Simulation summary

formula; case; method; remark; result
a-InGaZnO₄ (6.9 OH/nm²); adsorbed product of the step O-Zr(NMe2)3* + H2O → O-Zr(NMe2)2(OH)* + HNMe2 (earlier: Zr(NMe2)4 binds at O-H and loses NMe2 as HNMe2), surface coverage 0.86 nm⁻²; r2SCAN on r2SCAN+rVV10 geometries; "one small patch, and a learned potential made the glass; the surface is metastable, as it has a lower form; the product may have lower forms"; change in vacuum level on adsorption (after minus before) -0.47 eV
the aqueous cleavage of the Si-C bond of Si(CH3)(OH)2-CH3 (a cluster model of a low-k organosilicate) by HF; 3 further explicit waters, etchant at 1 mol/L, dissociative path; PBE0-D3(BJ)/SMD//B3LYP-D4; this method missed its lab check; "free energy of activation ΔG_act (25 °C, max. rise from reactants or any prior minimum) 158.7 kJ mol⁻¹; common logarithm of the transition-state theory (TST) rate per bond per second in 1 molar etchant at 25 °C -15.0"